| formula | symmetry | system | functional | remark | result |
|---|---|---|---|---|---|
| β-Si₃N₄(0001) covered with OH (6.0 nm⁻²) and NH (6.0 nm⁻²) | - | gain peak (mostly the N-H stretch of weakly hydrogen-bonded NH bonded to two Si) in the infrared difference spectrum (after less before, reacting groups only, field normal to the surface, 20 cm-1 line width) of the step O-H* + SiMe3(NMe2) → O-SiMe3* + HNMe2, slab model with a cell area of 1.5 nm² | r2SCAN+rVV10 | such values missed their lab check in r2SCAN+rVV10; the product may have lower forms | vibrational frequency in the harmonic approximation 3529 cm⁻¹ |
| an extra F atom in amorphous Ru70Ta30 | - | in one cell, at the most stable site, with nearby atoms Ta 2.22, Ta 2.28, Ta 2.29, Ta 2.29, Ru 2.41 Å away | r2SCAN meta-GGA | a most stable site has a host atom moved to another place, and a lower one may have been missed; a learned potential made the glass | ν_min of the three F modes (host fixed) 246 cm⁻¹; F local vibrational mode (LVM) frequency (middle of three, fixed host) 283 cm⁻¹; frequency of the highest of three localized F vibrations with the host held fixed 348 cm⁻¹ |
| a-InZnO (In:Zn = 2:1) | - | O atom (bonded to 2 In and 2 Zn; 3.08 Å from the defect) at an O vacancy holding two H (charge 0; as two H on metals; the missing O was bonded to 1 In and 2 Zn; nearest metals Zn at 2.0 Å, In at 2.1 Å, Zn at 2.3 Å, In at 3.4 Å and In at 3.4 Å) | LAK on r2SCAN geometries | such values missed their lab check; a learned potential made the glass | ¹⁷O C_Q 2.88 MHz |
| initially bare amorphous HfO₂, with O replaced by 2 Cl at 2.5 per nm² | - | recoil ejection of HfCl4 from the surface, outward-normal kick to the whole HfCl₄ group incl. shared ligands, 2 Hf-O and 4 Cl-Hf bonds to the surface, Hf 2.38 Å below the highest atom, 1.19 nm² cell, 0 K | r2SCAN meta-GGA | a learned potential made the glass | average net atomic charge (Bader) per O atom bonded to it before the recoil is applied -1.25 e |
| Me3SiCl/Ag(111) (clean surface) | - | molecularly adsorbed at 0.87 per nm² | r2SCAN+rVV10 | - | net QTAIM charge of the adsorbate -0.02 e; ΔWF on adsorption -0.77 eV |
| Ru | P6₃/mmc, No. 194 | ordered alloy formed by replacing 1 out of every 16 Ru atoms with W, P6̄m2 Ru₁₅W cell, zero net charge, [0001] tensile loading, transverse and shear stresses relaxed | DFT (PBEsol) | not checked against measurements; earlier instabilities weren't tested; the pure host has one before its peak | ideal tensile strength (first maximum of the true stress) 47.4 GPa; nominal tensile strain at the stress maximum 11.2 % |
| amorphous Ta2O5 with 4.7 OH per nm² | - | surface Ta atom (bonded to 5 O, and to Cl of the adsorbate; 1.9 Å below the adsorbate-free surface's top heavy atom) beside reacted HCl (split into Cl (on Ta) and H (on O)), coverage 0.79 per nm² | r2SCAN+rVV10 | one small patch, and a learned potential made the glass; the surface is metastable, as it has a lower form; other products may be lower | Ta-O bond length (min) 1.90 Å; longest Ta–O bond length 2.09 Å; length of the Ta-Cl bond to the adsorbed species 2.52 Å |
| aqueous cleavage of the Si-N bond of Si(OSi(OH)3)(OH)2-NHSiH3 (a cluster model of nitride with silica on it) by water (helped by NH3) | - | associative attack at 1 molar etchant, with 3 more water molecules included explicitly | ωB97M-V/SMD//B3LYP-D4 | this method missed its lab check | electronic energy of the exit-channel complex relative to the separated-reactant asymptote -99.9 kJ mol⁻¹ |
| BaZrO₃-based perovskite alloy with 1 Nb on the Zr sublattice and 1 N on the O sublattice per 8 formula units | - | lowest-energy configuration found, zero stress, space group P4 | DFT (PBEsol) | not checked against measurements | lowest zone-center optical phonon frequency of the 40-atom cell without LO-TO splitting 41 cm⁻¹; highest zone-centre optical phonon frequency in the 40-atom cell without LO-TO splitting 868 cm⁻¹ |
| InAs | - | point defect Co_In, defect conc. 1E20/cm3, q = -1, 3 unpaired e⁻, excl. free-carrier scattering | PBEsol (partly with r2SCAN force constants) + T-matrix and Boltzmann transport | the same calculation in r2SCAN missed its lab check on dopants that give free carriers; the defect's scattering is probably a little low; leaves out scattering by the defect's spin or reorientation; the host's gap nearly or wholly closes in this functional | decrease in the lattice contribution to the thermal conductivity at 300 K 25 %; increase in thermal resistivity at 300 K 16 m K/kW |
| amorphous indium gallium zinc oxide with an atomic ratio of In:Ga:Zn = 4:1:1 | - | In atom (bonded to 4 O and 1 H; to 5 O without the defect; 1.83 Å from the defect) at an O vacancy with one H 2.9 Å away (charge -1; as H on metal; the missing O was bonded to 3 In and 1 Zn; the metals nearest to the vacant site are In at 1.9 Å, In at 2.1 Å, Zn at 2.2 Å, In at 2.2 Å and In at 3.6 Å) | LAK on r2SCAN geometries | such values missed their lab check, which had only other elements; a learned potential made the glass; it may ionize in a larger cell; metals trap two of the electrons, and in HSE06 such forms are almost never as stable as charge +1 | ¹¹⁵In NMR quadrupolar coupling parameter C_Q -314 MHz |
| trigonal Te | P3121 | F on Te's site | HSE06 hybrid DFT | an unsure finite-size correction; a charge may not be stable; this method missed its lab check on levels | E_ZPL (electron capture, initial charge 0) 0.35 eV; classical CC-diagram barrier to nonradiative electron trapping by a defect of charge 0 0.01 eV |
| Al₃InAs₄ | P4̄3m, No. 215 | point defect K_In, ordered alloy | HSE06 hybrid DFT | - | emission FWHM at 300 K for electron capture in charge state -1 0.24 eV |
| Hf₂Si₂O₅N₂ glass | - | reaction Hf-O + HBr → Hf-Br + H-O of one molecule with one Hf-O bond, single site selected for low TS energy: bond length 2.01 Å, attacked Hf bound to 5 O and 1 N, leaving O bound to 1 Si and 2 Hf at 94° and 162° to the breaking bond | rev-vdW-DF2 on r2SCAN+rVV10 geometries | the same calculation in r2SCAN+rVV10 missed its lab check on reaction energies; a learned potential made the glass; other bonds change too; the search is unsure in glasses with a metal; the molecule falls apart with no barrier | ΔE_r with respect to the isolated gas molecule and the empty glass host (exothermic if < 0) 0.30 eV |
| Ni | Fm3̄m, No. 225 | tungsten replacing nickel at the pure edge (1/2)⟨110⟩ dislocation, b = 1/2⟨110⟩, ξ ∥ ⟨112⟩, (111) glide plane, defect repeated periodically every 8.7 Å along the line | RPBE | - | d_NN(W) at the dislocation core 2.50 Å; Löwdin atomic charge of W at the dislocation core -0.09 e; Hirshfeld-projected atomic moment of tungsten at the dislocation core 0.16 Bohr magnetons; distance r from the core center, most stable site 4.2 Å; ΔV/V (Voronoi) of its most favorable site in the clean core 4.5 % |
| AlCpI2 adsorbed on Al-terminated D023-ZrAl3(110) | - | - | detailed balance with unit sticking on rev-vdW-DF2 | this method missed its lab check on binding energies; some starts fell apart, so it may be short-lived | desorption rate constant at 200 °C, log10(k/s⁻¹) -8.1; desorption rate constant at 300 °C, log10(k/s⁻¹) -3.6; desorption rate constant at 400 °C, log10(k/s⁻¹) -0.5 |
| Ni₃Si | Pm3̄m, No. 221 | point defect Be_Si | optB86b-vdW on r2SCAN geometries | not checked against measurements | dissolution energy of Be with elemental bulk Be and Si as reference states 1.18 eV |
| bare (0001) surface of α-Al₂O₃ | - | surface Al atom (bonded to 3 O, and to C of the adsorbate; 0.3 Å above the adsorbate-free surface's top heavy atom) beside intact adsorbed CF2, surface coverage 0.73 nm⁻² | r2SCAN ΔSCF on r2SCAN+rVV10 geometries | its lab check passed, but had no case like this; its calibration, in a metal, may not carry over; at best metastable, as a reacted form is lower | Al 2p3/2 core ionization energy (relative to the vacuum level of the surface with no adsorbate, calibrated using one experimental peak) 78.69 eV |
| lone Re ad-atom directly on AlN(101̄0), with no layer in between | - | unreacted with the surface | DFT (PBEsol) | the same calculation in r2SCAN+rVV10 missed its lab check | adatom adsorption energy vs. free atom, sign chosen so that positive means bound 3.41 eV |
| a-InGaO (In:Ga = 1:5) | - | O atom (neighbours Ga at 1.86 Å (which has 4 O), Ga at 1.92 Å (5 O), In at 2.12 Å (5 O); 3.59 Å from the defect) at an O vacancy (charge 0; the missing O was bonded to 1 In and 2 Ga; nearest metals Ga at 1.5 Å, In at 1.8 Å, Ga at 2.3 Å, Ga at 3.2 Å and Ga at 3.4 Å) | HSE06 on r2SCAN geometries | such values missed their lab check; a learned potential made the glass; the sign means little, as η is near 1 | ¹⁷O C_Q 2.99 MHz; electric-field-gradient (EFG) asymmetry η 1 |
| a-InGaO (In:Ga = 1:1) | - | In atom (neighbours O at 2.10, 2.11, 2.17, 2.18, 2.19 and 2.21 Å; nearest metal Ga at 3.12 Å; 2.53 Å from the defect) at interstitial H (charge +1; as a hydroxyl; nearest metals In at 2.5 Å, Ga at 2.7 Å, In at 2.7 Å, In at 2.8 Å and Ga at 2.9 Å) | r2SCAN meta-GGA | not checked against measurements; a learned potential made the glass; without the cell's charged background, about 0.2 eV higher per unit of positive charge; with the core hole its sign may differ | initial-state In 1s binding energy relative to the average for indium in the defect-free film -0.39 eV; initial-state indium 1s core-electron binding energy minus that of the same atom without the defect 0.41 eV |
| amorphous indium gallium zinc oxide with an atomic ratio of In:Ga:Zn = 2:3:1 | - | Ga atom (bonded to 4 O; 3.90 Å from the defect) at an O vacancy (charge 0; the missing O was bonded to 1 In, 1 Ga and 1 Zn; nearest metals In at 1.8 Å, Ga at 2.0 Å, Zn at 2.2 Å, In at 3.3 Å and In at 3.5 Å) | r2SCAN meta-GGA | such values missed their lab check; a learned potential made the glass; includes a lasting rearrangement of the glass | NQCC C_Q for Ga-71 19.7 MHz; electric-field-gradient (EFG) asymmetry η 0.61 |
| MgO/ZnO superlattice (rock salt, (110) orientation) | - | 2 and 2 cation planes in turn, stress-free, space group Pmmn, pseudocubic axes a ≤ b, single domain at 0 K and fixed strain | DFT-LDA | not checked against measurements; r2SCAN+rVV10 misses the rise in permittivity seen in real (Be,Mg)O films | static relative permittivity ε_r (lowest principal value) 13.8; middle eigenvalue of the static dielectric tensor 14.9; maximum static dielectric eigenvalue ε_max 16.6 |
| α-cristobalite SiO₂(101) with a single-silanol density of 4.9 nm⁻² | - | band of the O-H stretch of OH bonded to Hf (the 2nd highest in wavenumber of 3 such; one mode per cell) at the reacting site before the step Hf-O-H* + GaMe3 → Hf-O-GaMe2* + CH4 (earlier: HfCl4 binds at O-H and loses Cl as HCl, then H2O replaces the grafted group's Cl with OH, releasing HCl (three times)), slab model with a cell area of 1.6 nm² | rev-vdW-DF2 | not checked against measurements | IR intensity per cell from the dynamic dipole normal to the surface 0.6 km/mol |
| single Pt adatom on the Zr(0001) surface | - | - | transition-state theory on PBEsol | the same calculation in r2SCAN+rVV10 missed its lab check on barriers | rate constant k_hop(25 °C) per path, easiest direction 5.4e+06 s⁻¹; rate constant k_hop(100 °C) per path, easiest direction 7.4e+07 s⁻¹; rate constant k_hop(250 °C) per path, easiest direction 1.5e+09 s⁻¹; rate constant k_hop(400 °C) per path, easiest direction 7.6e+09 s⁻¹ |
| Al(Me-amd)I2 adsorbed on Al/Cu-terminated θ-CuAl2(101) | - | Me-amd: N,N'-dimethylacetamidinate | rev-vdW-DF2 | this method missed its lab check | adsorbate binding energy (negative = attractive) -1.74 eV; formation energy relative to Al(s), CH₄(g), NH₃(g), HI(g) and H₂(g) -0.55 eV |
| Ir | Fm3̄m, No. 225 | cleavage fracture along a (111) sheet of H_i defects, 15.63 H atoms/nm² (1 per primitive in-plane cell), charge-neutral supercell, cleaved between atomic layers 2.22 Å apart | r2SCAN+rVV10 on r2SCAN geometries | not checked against measurements | change in the work of rigid separation from the pure host value, per hydrogen atom -1.33 eV; critical stress σ_c for rigid cleavage, estimated at the r²SCAN peak-stress opening 20.9 GPa; relative change in peak traction compared with the pure crystal, estimated at the r2SCAN peak opening -54.0 % |
| MgZnO2 (Pmc21) with Ge on 3.12% of the Zn sites (6.6×10²⁰ cm⁻³) | - | ordered alloy, periodic array of neutral dopants, at the undoped r2SCAN lattice, site symmetry m, no spin-orbit coupling | r2SCAN meta-GGA | not checked against measurements; another form is close in energy, and other methods may prefer it | theoretical gap between occupied and unoccupied bands of the doped supercell at the sampled k-points 1.292 eV |
| bare Co(0001) | - | surface Co atom (bonded to H and 9 Co, and to Si of the adsorbate; 0.1 Å above the adsorbate-free surface's top heavy atom; one of 3 alike) beside reacted SiH3Cl (split into ClH2Si (on Co) and H (on Co)), coverage 1.19 per nm² | RPBE ΔSCF on r2SCAN+rVV10 geometries | its lab check passed, but had no case like this; its calibration, in a metal, may not carry over; other products may be lower; about the mean of a spin-split line | Co 2p3/2 core-level binding energy (CLBE, Fermi-level reference, aligned to one measured peak) 778.32 eV |
| Ni(CH₂CHCH₂)₂* → Ni(CH₂CHCH₂)(CH₂CHCH)* + H* on Cl-precovered, Si-terminated NiSi₂(111) (7.8 Cl/nm²) | - | periodic surface cell of 1.15 square nanometres | harmonic transition-state theory on rev-vdW-DF2 | this method missed its lab check on clean surfaces' barriers; it may split as it lands; the surface itself rearranges; the layer rearranges into a higher form than its reference, and a lower one may exist; may be too fast, as any rise to the separated fragments isn't counted | log10 of the forward rate constant in s⁻¹ at 200 °C -9.2; log10 of the forward rate constant in s⁻¹ at 300 °C -5.5; log10 of the forward rate constant in s⁻¹ at 400 °C -2.9 |
| freestanding (011)-oriented Hf₀.₅Zr₀.₅O₂ thin film 8 cation layers thick, cut from the ferroelectric orthorhombic Pca2_1 phase | - | polar c axis, alternating Hf/Zr planes, (1×2) surface cell, 1 O²⁻ added to the positive face and as many removed from the negative face per 75 Å² | r2SCAN+rVV10 | not checked against measurements | absolute in-plane shear surface stress parallel to the 5.25 Å cell edge 0.31 N/m |
| bixbyite Sc₂O₃ | - | point defect K_Sc, substitutional site 8a, coordination number 6 with O ligands, mean bond length at the site 2.12 Å | r2SCAN with HSE06 band edges + a polaron self-interaction correction | - | E_ZPL (electron capture, initial charge -1) 4.31 eV; lattice relaxation energy for electron capture by the -1 charge state 1.18 eV; avg. phonon energy (e⁻ capture at q = -1) 62 meV; lower limit of the Huang-Rhys parameter for electron capture at q = -1 19.0; classical CC-diagram barrier to nonradiative electron trapping by a defect of charge -1 2.07 eV; emission FWHM at 300 K for electron capture in charge state -1 0.70 eV |